Simulation summary

r2SCAN gives hexagonal Ir<sub>2</sub>CuC [P6<sub>3</sub>/mmc] (spin-unpolarized) a density ρ of 16.20 g/cm^3, an energy of cohesion of 5.96 eV per atom and a density of states at the Fermi level of 0.633 per eV per atom.
r2SCAN gives monoclinic Cs<sub>3</sub>InO<sub>3</sub> [C2/m] a density ρ of 5.26 g/cm^3, a formation energy with respect to competing phases of 8 meV per atom and an energy of cohesion of 3.37 eV per atom.
r2SCAN predicts that CrB-type YGe has a density ρ of 5.90 g/cm^3, a formation energy with respect to competing phases of -37 meV per atom, an energy of cohesion of 4.98 eV per atom and a density of states at the Fermi level of 0.44 per eV per atom.